Calculated properties

* monoclinic HfO2 in P21/c, nitrogen–zirconium complex (N(i)–Zr(Hf)), charge +1, C1 symmetry, local vibrational mode: the only one: r2SCAN (remark: its lab check passed, but had no case like this) harmonic wavenumber 878 cm-1, harmonic wavenumber (¹⁵N in place of ¹⁴N at the defect's N) 864 cm-1, harmonic wavenumber (¹⁸O in place of ¹⁶O at an O 1.46 Å from the defect's N) 863 cm-1
* RuAl(110) (clean surface), surface Ru atom (bonded to 6 Al and 4 Ru, and to Zn of the adsorbate; level with the adsorbate-free surface's top heavy atom; one of 2 alike) beside reacted ZnMe2 (split into CH3Zn (on Ru) and CH3 (on Al and Ru)), surface coverage 1.00 nm⁻²: r2SCAN+rVV10 (remark: other products may be lower) shortest bond length Ru-Al 2.56 Å, longest bond length Ru-Al 2.60 Å, shortest bond length Ru-Ru 2.90 Å, longest bond length Ru-Ru 3.10 Å, bond length Ru-Zn (to the adsorbate) 2.54 Å